Calculated properties

zinc-blende GaAs [F-43m], Si on As's site next to a vacancy of Ga, net spin 0 μB at charge -2 and 1 μB at charge -3
functional: DD-r2SCAN
remark: the pair isn't bound at some charges; such values missed their lab check
relaxation energy (charge -2, from the geometry of charge -3): 0.14 eV
Huang Rhys factor (charge -2, from the geometry of charge -3): 8.2
effective phonon energy (charge -2, along the -2/-3 configuration coordinate): 16 meV
relaxation energy (charge -3, from the geometry of charge -2): 0.15 eV
Huang Rhys factor (charge -3, from the geometry of charge -2): 9.3
effective phonon energy (charge -3, along the -2/-3 configuration coordinate): 16 meV

wurtzite gallium nitride [P63mc, no. 186], calcium–gallium complex (Ca_Ga–Ga_i), charge state 0
functional: DFT (r2SCAN)
remark: such values missed their lab check, which had only other elements
initial-state Ga 2p binding-energy shift from the perfect crystal (one atom 1.9 Å from the defect's centre): 0.54 eV
initial-state Ga 2p binding-energy shift from the perfect crystal (one atom 2.1 Å from the defect's centre, the 3rd highest in value of 3 sorts there): 0.33 eV
initial-state Ga 2p binding-energy shift from the perfect crystal (one atom 2.1 Å from the defect's centre, the 2nd highest in value of 3 sorts there): 0.46 eV
initial-state Ga 2p binding-energy shift from the perfect crystal (one atom 2.1 Å from the defect's centre, the highest in value of 3 sorts there): 0.52 eV
initial-state Ga 2p binding-energy shift from the perfect crystal (one atom 3.8 Å from the defect's centre, the lower in value of 2 sorts there): 0.22 eV
initial-state Ga 2p binding-energy shift from the perfect crystal (one atom 3.8 Å from the defect's centre, the higher in value of 2 sorts there): 0.39 eV

In-Ga-Zn oxide (amorphous, 2:3:1 metal atomic ratio), Zn atom (bonded to 4 O; 3.71 Å from the defect) at an O vacancy (charge 0; the missing O was bonded to 1 In and 2 Ga; nearest metals Ga at 1.6 Å, In at 1.7 Å, Ga at 2.8 Å, Ga at 3.2 Å and Ga at 3.6 Å)
functional: DFT (r2SCAN)
remark: such values missed their lab check; a learned potential made the glass; includes a lasting rearrangement of the glass
quadrupole coupling C_Q of ⁶⁷Zn: 21.2 MHz
field-gradient asymmetry η: 0.30

elementary step AlH3(N(CH3)3)(ads) → AlH3(ads) + N(CH3)3(ads) on Mo(110) bearing a Cl precoverage of 8.0 nm⁻², surface cell area 1.12 nm²
functional: harmonic transition-state theory on r2SCAN+rVV10//rev-vdW-DF2
remark: the same calculation in rev-vdW-DF2 missed its lab check on clean surfaces' barriers; the barrier may be too high, as the path starts above the reactants' lowest state; the layer rearranges into a higher form than its reference, and a lower one may exist; only an estimate, as no saddle converged; may be too fast, as any rise to the separated fragments isn't counted
log10 of the reaction probability per collision from the gas (300 °C, if the layer doesn't block it): -7.5

w-aluminum nitride, calcium incorporated on the aluminum sublattice (Ca_Al), charge +1, spin 1, about Cs symmetry, nucleus: Al with 4 N at 1.85 to 1.91 Å, 1.91 Å from the atom with the most spin, mean of 2 alike
functional: hybrid DFT (HSE06)
quadrupole coupling eQVzz/h of ²⁷Al: 6.47 MHz
field-gradient asymmetry η: 0.70
net spin on the atom (in its Voronoi cell): -0.005 electrons
net s spin on the atom (in its PAW sphere): -0.003 electrons
net p spin on the atom (in its PAW sphere): -0.006 electrons
net d spin on the atom (in its PAW sphere): 0.003 electrons

SiO2 on Si0.75Ge0.25(110) with the in-plane lattice parameter of the Si0.75Ge0.25 fixed to that of Si, Si dangling bond (backed by three Si, a centre of the Pb family) near the interface, 0.9 Å into the Si0.75Ge0.25 from interface 1, total charge 0, reaction: Si-H + H′2 → Si-H′ + HH′
functional: HISS
remark: one path at one site in one model; the same calculation in HSE06 missed its lab check
energy of the initial state relative to the neutral passivated site alone and H2 in the gas: 0.08 eV
energy of the transition state relative to the neutral passivated site alone and H2 in the gas: 2.90 eV
energy of the final state relative to the neutral passivated site alone and H2 in the gas: 0.09 eV

perovskite cell of 8 BaTiO3 units with co-substitution of 2 Ba by Nd and 2 Ti by Al, single SQS, zero stress, Cm, pseudocubic a ≤ b ≤ c, monodomain, 0 K, clamped
functional: DFT (PBEsol)
remark: the same calculation in r2SCAN+rVV10 missed its lab check; the cell is polar, so this may be a frozen ferroelectric's response
lowest principal static permittivity: 50.8
middle principal static permittivity: 78.9
highest principal static permittivity: 314

pristine (0001) facet of β-phase Si3N4, C atom (in C6H14NSi; bonded to 3 H and C; one of 2 alike) of reacted SiH3(NiPr2) (split into C6H14NSi (on N and Si), H (on Si) and 2 × H (on N)), surface concentration Γ = 0.67 nm⁻²
functional: r2SCAN ΔSCF on r2SCAN+rVV10 geometries
remark: its lab check passed, but had no case like this; the surface is metastable, as it has a lower form; other products may be lower
core-level C 1s binding energy (from the vacuum level of the adsorbate-free surface, calibrated to one measured line): 290.02 eV

gas-phase reaction Ti(iBu)(OMe)3 → Ti(OMe)3 + iBu
functional: a collision-limit estimate on CCSD(T)//PBE0-D3(BJ)
remark: not checked against measurements
log10 of an upper bound on the high-pressure rate constant in s⁻¹ (200 °C): -5.2
log10 of an upper bound on the high-pressure rate constant in s⁻¹ (300 °C): -0.6
log10 of an upper bound on the high-pressure rate constant in s⁻¹ (400 °C): 2.6

single adatom of Mg at a step of type A (square microfacet) on Cu(111)
functional: transition-state theory on RPBE with r2SCAN+rVV10's prefactor
remark: the same calculation in r2SCAN+rVV10 missed its lab check on barriers; only a scale, as the barrier is under 3 kT
rate per path of hopping along the step's foot (400 °C): 2.8e+11 s⁻¹

interstitial H near SiO2 on polar GaN faces, 1.5 Å into the amorphous SiO2 from interface 1, the Ga face, (0001), of GaN against SiO2, bonded to 1 O at charge +1, bonded to 1 Ga at charge -1, Fermi level at the VBM of GaN, against H2 molecules
functional: DFT (r2SCAN)
remark: one site in one model; the H stays a proton, with its electrons on the stack's own atoms; not checked against measurements
formation energy (charge 0): 0.27 eV

(110) face of bare tantalum, ordered monolayer of the sulfonic acid C6H6O3S (R-SO3H → RSO3* + ½ H2, R = phenyl), 3.72 × 10¹⁴ molecules/cm², 2 per cell
functional: optB88-vdW on rev-vdW-DF2 geometries
remark: not checked against measurements; a ring has leant over, and binds through its carbons
reaction energy per molecule (from the uncoated surface and the gas, negative if favourable): -3.66 eV

C-type scandia, magnesium–nitrogen complex (Mg_Sc–N_O), charge +3, C1 symmetry, local vibrational mode: the highest of 2, mainly a stretch of O-N
functional: DFT (r2SCAN)
remark: its lab check passed, but had no case like this
harmonic wavenumber: 1133 cm-1
harmonic wavenumber (¹⁵N in place of ¹⁴N at the defect's N): 1110 cm-1
harmonic wavenumber (¹⁸O in place of ¹⁶O at an O 1.34 Å from the defect's N): 1113 cm-1

F on O's site in amorphous Ga-Zn oxide (Ga:Zn = 1:5), at an O site originally bonded to Zn at 1.90 Å, Zn at 1.95 Å, Zn at 1.99 Å, Zn at 2.06 Å
functional: DFT (r2SCAN)
remark: a learned potential made the glass; not checked against measurements; one site in one model
Fermi level, counted upwards from the conduction band minimum, at which the ion takes two electrons and parts into a neutral O vacancy and a distant ion (charge +1): 0.40 eV

bare W(110), band of the W-F stretch of F bonded to Mo and W (mixed with the antisymmetric Mo-F stretch of F bonded to Mo and W; 3 modes per cell) at the reacting site after the step MoF6 → MoF5* + F*, 1.1 nm² cell
functional: DFT (PBEsol)
remark: such values missed their lab check in r2SCAN+rVV10; the product may have lower forms
harmonic wavenumber (intensity-weighted mean): 321 cm-1

the aqueous cleavage of the Ti-O bond of TiF3-OSi(OH)3 (a cluster model of a silicate of Ti) by HF2⁻, 3 further explicit waters, etchant at 1 mol/L, a path on which the metal first binds the new group
functional: B3LYP-D4/C-PCM
remark: this method missed its lab check; the metal has fewer neighbors than in many solids, so may react far more easily than its film; the metal may hold too few waters; ωB97M-V's barriers on metals are below measured ones; forms with a further bridge, which can be much lower, were left out
Gibbs energy rise at 25 °C (between the two points that set ωB97M-V's barrier): 30.1 kJ/mol

rutile GeO2:Ti (P42/mnm) with Ti_Ge on 6.25% of Ge sites, 2.2×10²¹ cm⁻³, periodic array of neutral dopants, at the undoped r2SCAN lattice, site symmetry mmm
functional: DFT (r2SCAN)
remark: not checked against measurements
mean nearest-neighbor distance of Ti: 1.935 Å
shortest nearest-neighbor distance of Ti: 1.925 Å
longest nearest-neighbor distance of Ti: 1.954 Å
displacement of Ti from the lattice site: 0.00 Å
mean nearest-neighbor distance of the replaced atom in the undoped host: 1.888 Å

orthorhombic nickel monosilicide (NiSi) [Pnma, no. 62], C_Ni–H_i pair (with C off-center), MnP-type, 96 sites, 2.28 Å separation, no host atom shared as a neighbour, C surrounded by 4 Si and 1 Ni, H by 2 Ni and 1 Si
functional: PBEsol on rescaled r2SCAN geometries
remark: not checked against measurements; may include binding to the vacancy beside C; the interaction reaches far, so further shells and periodic images may matter
binding energy (positive if they attract): 0.253 eV

c-silicon, aluminum–selenium complex (Al_Si–Se_Si), charge 0, spin 1/2, about C3v symmetry, nucleus: Si with 3 Si at 2.34 Å and 1 Se at 2.50 Å, with the most spin, mean of 3 alike
functional: PBEsol on HSE06 geometries
remark: probably depends on the cell's size; the isotropic part lacks core polarization
isotropic ²⁹Si hyperfine coupling a: -19.1 MHz
axial ²⁹Si hyperfine coupling b (A∥ = a + 2b): -10.3 MHz

SnF4(001) facet, reaction Sn* + 4 F* + 3 Hacnac(g) → Sn vacancy + SnF(acnac)3(g) + 3 HF(g) (acnac = 4-iminopent-2-en-2-olate) at a top Sn atom (originally bonded to 6 F), 1.65 nm² surface cell
functional: r2SCAN+rVV10
remark: this method missed its lab check on which materials etch
overall reaction energy per atom removed: 4.32 eV

beta-gallium(III) oxide [C2/m, no. 12], iron–silicon complex (Fe_Ga–Si_Ga), charge +1, spin 5/2, on the Ga site with 4 O at a mean 1.84 Å and the Ga site with 6 O at a mean 2.00 Å, about Cs symmetry, nucleus: O with 3 Ga at 1.87 to 2.09 Å and 1 Fe at 2.12 Å, 2.12 Å from the atom with the most spin, mean of 2 alike
functional: PBEsol on HSE06 geometries
isotropic ¹⁷O hyperfine coupling a: -9.93 MHz
axial ¹⁷O hyperfine coupling b (A∥ = a + 2b): -2.55 MHz
quadrupole coupling eQVzz/h of ¹⁷O: -2.50 MHz
net spin on the atom (in its Voronoi cell): 0.088 electrons

interstitial H near the Si3N4/GaN(1-100) interface, 5.8 Å into the GaN from interface 2, bonded to 1 Ga + 1 N at charge +1, bonded to 3 Ga at charge -1, Fermi level at the VBM of GaN, against H2 molecules
functional: DFT (r2SCAN)
remark: one site in one model; the H stays a proton, with its electrons on the stack's own atoms; not checked against measurements
formation energy (charge 0): 2.84 eV

orthorhombic (Pca2_1) Hf0.5Zr0.5O2(001) ferroelectric capacitor with Mo(110) electrodes at zero bias, 8 cation planes thick, ordered alloy, bcc Mo strained to fit the film, abrupt single-domain model, polarization counted from cubic fluorite, with Mg in place of all the outermost cations and 1 O removed for each outermost cation at its top interface, polarized toward the top interface, at the interface that the polarization points away from
functional: r2SCAN+rVV10
remark: not checked against measurements; the film became distorted at an interface
distance from the film's outermost cations to the electrode's first plane: 2.81 Å
buckling of the electrode's first plane: 0.27 Å
Bader charge of the nearer half of the electrode: 3.26 e/nm²
mean Bader charge of the film's outermost O: -1.24 e
greatest height of the film's O beyond its outermost cations: 1.49 Å

P21/c monoclinic phase of ZrO2 with Sn dopants occupying 6.25% of cation sites, in-plane lattice fixed to the polar phase's (111) plane at -2% biaxial strain, most stable orientation of this phase, one Zr30Sn2O64 special quasirandom structure
functional: DFT (PBEsol)
remark: not checked against measurements; the monoclinic phase is strongly distorted
shortest edge of the pseudocubic cell: 5.053 Å
middle edge of the pseudocubic cell: 5.162 Å
longest edge of the pseudocubic cell: 5.360 Å

H transfer to the surface (SiH3Cl* → SiH2Cl* + H*) on the Si-terminated (112) slab of tetragonal MoSi2 with a preadsorbed F layer of 16.9 atoms nm⁻², surface cell area 1.24 nm²
functional: rev-vdW-DF2
remark: the layer has a lower arrangement that the search missed; the surface itself rearranges; the layer rearranges into a higher form than its reference, and a lower one may exist; may include a further rebuilding of the surface
Si-H distance in the transition state (breaking bond): 2.16 Å
magnitude of the transition state's imaginary frequency (rigid slab): 650 cm-1
net Bader charge on the adsorbate in the transition state: -0.20 e
zero-point correction to the forward barrier: -0.04 eV

clean In0.5Ga0.5As(110) surface, O atom (bonded to Mo, and to Ga of the surface) of intact adsorbed MoO2Cl2, surface concentration Γ = 0.69 nm⁻²
functional: PBEsol ΔSCF on r2SCAN+rVV10 geometries
remark: its lab check passed, but had no case like this; the alloy is an ordered stand-in; less sure, as electrons probably drifted into a level that the hole pulls down
core-level O 1s binding energy (from the vacuum level of the adsorbate-free surface, calibrated to one measured line): 535.93 eV

gas-phase ligand-exchange TS for SiH2I2 + AlI3 → SiHI3 + AlHI2, along the singlet reaction coordinate
functional: ωB97X-D3(BJ)
Si-H distance (breaking bond): 1.86 Å
Si-H Mayer bond order (breaking bond): 0.30
Al-I distance (breaking bond): 2.63 Å
Al-I Mayer bond order (breaking bond): 0.63
Si-I distance (forming bond): 2.54 Å
Si-I Mayer bond order (forming bond): 0.89

low-density amorphous InGaZnO4 (4.75 g/cm³), Ga atom (neighbours O at 1.85, 1.88, 1.90 and 1.92 Å; H at 1.91 Å; nearest metal Ga at 3.02 Å; 1.91 Å from the defect) at an O vacancy with one H 4.1 Å away (charge 0; as H on metal; the missing O was bonded to 1 In and 2 Ga; the metals nearest to the vacant site are In at 1.7 Å, Ga at 2.3 Å, Zn at 2.3 Å, Zn at 3.8 Å and Ga at 3.8 Å)
functional: HSE06 on r2SCAN geometries
remark: a learned potential made the glass; this form is never the stable one in HSE06
net s spin on the atom (in its PAW sphere): 0.003 electrons
net p spin on the atom (in its PAW sphere): 0.004 electrons
net d spin on the atom (in its PAW sphere): 0.002 electrons

vitreous Zn2SiO4, reaction Zn-O + H2 → Zn-H + H-O of one molecule with one Zn-O bond, single representative site, r(Zn–O) = 1.94 Å, 4 O on the attacked Zn, 1 Si + 2 Zn on the leaving O, angles to the bond 101°/134°
functional: r2SCAN on r2SCAN+rVV10 geometries
remark: not checked against measurements; a learned potential made the glass; the search is unsure in glasses with a metal
energy of the molecule beside the bond before it reacts (relative to the free gas and the empty glass): 0.52 eV

α-cristobalite SiO2(101) with 4.9 single silanols per nm², reaction O-AlMe2* + H2O2 → O-AlMe(OOH)* + CH4 (co-reactant's ligand exchange; following O-H* + AlMe3 → O-AlMe2* + CH4; the grafted Al is bonded to one O and one OH of the surface), 1.63 nm² cell
functional: HSE06-D3(BJ)//r2SCAN+rVV10
lowest unoccupied level of the slab (after the step, with any gaseous product gone, relative to vacuum): -1.97 eV

wurtzite-structure AlN containing 16.7 at.% zinc and 16.7 at.% titanium relative to total cations, (0001) thin film, in-plane biaxial strain 0%, one Al32Zn8Ti8N48 quasirandom supercell, homogeneous ferroelectric switching along the path through the planar h-BN-like configuration
functional: r2SCAN+rVV10
mean travel of the anions relative to the cations: 1.173 Å
effective charge of an anion over its travel: -2.99 e

SiO2/Si(001) (biaxial strain: 1.5%, compressive), Si atom (bonded to 4 O at 1.60 to 1.62 Å; bonded to the added O; 0.3 Å into the Si from the interface) at interstitial O (charge 0; 0.1 Å into the Si from the interface) in a stack
functional: PBEsol ΔSCF on HSE06 geometries
remark: atoms' shifts narrowly missed their lab check; one small model of the interface; the frozen core made Si's shifts 12% too large in test molecules
core-level Si 2p binding-energy shift (relative to the same atom without the defect): 0.87 eV
initial-state part of the Si 2p shift (relative to the same atom without the defect): 0.35 eV
final-state (screening) part of the Si 2p shift (relative to the same atom without the defect): 0.52 eV